1. Ba4Mg3Ag (P4/mmm): r²SCAN C_abs/V of a small sphere in water (400–700 nm) 27 μm²/μm³, C_abs/V of a small sphere in water (700–1350 nm) 13 μm²/μm³